Formula & System & Method & Remark & ⁶⁷Zn NQCC (C_Q) [MHz] & η$_Q$ \\
\hline
reduced-density amorphous InGaZnO$_4$ (ρ = 4.75 g cm⁻³) & Zn atom (bonded to 4 O at 1.90 to 2.00 Å), non-defective cell, melt-quench realization 3 & r2SCAN & such values missed their lab check; a learned potential made the glass & 26.7 & 0.34 \\
amorphous oxide with a metal composition of In:Ga:Zn = 4:2:3 & Zn atom (bonded to 4 O; 3.58 Å from the defect) at an O vacancy (charge 0; the missing O was bonded to 2 In and 2 Zn; nearest metals In at 2.1 Å, Zn at 2.1 Å, Zn at 2.6 Å, In at 3.2 Å and In at 3.5 Å) & r2SCAN & such values missed their lab check; a learned potential made the glass; it may ionize in a larger cell; includes a lasting rearrangement of the glass & -14.8 & 0.18 \\